Computed values

formula & system & method & remark & O 1s core-level shift (CLS) from the mean O binding energy in the pristine film [eV] \\
\hline
amorphous In-Ga-Zn-O (In:Ga:Zn = 2:3:1) & O atom (neighbours Ga at 1.88 Å (which has 4 O), In at 2.05 Å (5 O), In at 2.36 Å (7 O), In at 2.44 Å (6 O); 2.31 Å from the defect) at an O vacancy (charge +2; the missing O was bonded to 3 In and 1 Ga; nearest metals In at 2.4 Å, In at 2.4 Å, In at 2.5 Å, Ga at 2.6 Å and Ga at 2.6 Å) & LAK ΔSCF on r2SCAN geometries & not checked against measurements; a learned potential made the glass; includes a lasting rearrangement of the glass; without the cell's charged background, about 0.2 eV higher per unit of positive charge & 0.25 \\